DFT results

Mg3ZnCd [Imm2, #44]
functional: PET-OMat-S (machine-learned potential)
G_Hill: 16.10 GPa
polycrystalline Young's modulus (Hill): 42.89 GPa
ν (Hill average): 0.332
polycrystalline longitudinal elastic wave velocity vl: 4.050 km/s
aggregate shear-wave velocity VS: 2.032 km/s
elastic-constant Debye temperature TD: 244.6 K

NaLiCdSnS3Se [P1]
functional: PET-OMat-S+D3(BJ) (machine-learned potential)
G_Hill: 9.12 GPa
polycrystalline Young's modulus (Hill): 25.29 GPa
highest zone-center phonon frequency of the computed cell: 371.3 1/cm
ν (Hill average): 0.387
polycrystalline longitudinal elastic wave velocity vl: 3.685 km/s
aggregate shear-wave velocity VS: 1.585 km/s

YRhZn [Cmcm]
functional: PET-OMAD-S (machine-learned potential)
G_Hill: 39.31 GPa
polycrystalline Young's modulus (Hill): 105.0 GPa
ν (Hill average): 0.336
polycrystalline longitudinal elastic wave velocity vl: 4.509 km/s
aggregate shear-wave velocity VS: 2.242 km/s
elastic-constant Debye temperature TD: 284.7 K

CsSiS3 [P-1, #2]
functional: PET-OMat-S+D3(BJ) (machine-learned potential)
G_Hill: 12.73 GPa
polycrystalline Young's modulus (Hill): 32.93 GPa
ν (Hill average): 0.293
polycrystalline longitudinal elastic wave velocity vl: 3.745 km/s
aggregate shear-wave velocity VS: 2.026 km/s
elastic-constant Debye temperature TD: 222.9 K